Computed values

[hybrid DFT (HSE06)] TaNb2Al (P4/mmm), Mn substituting for Ta, 1 in 8: ΔE_sub = 2.43 eV
[DFT (r2SCAN)] orthorhombic ZrPbO3, substitutional P on the O site (PO) (site 5 of 5), 1 in every 24 substituted: ΔE_sub = 5.98 eV